HSE06 hybrid DFT run on N vacancy with added F near the interface of SiO2 on the polar faces of GaN, 1.3 Å inside GaN from interface 1, SiO2/GaN on the (0001) Ga face (remark: one site in one model; the defect moves or rebonds away from this site; includes a wider rearrangement of the stack; its rebonding leaves an atom further out short of a bond; its depth differs with its charge; not checked against measurements) finished: binding energy (positive if bound) relative to interstitial F 4.9 Å into the GaN (Fermi level at mid-gap of GaN) = 3.75 eV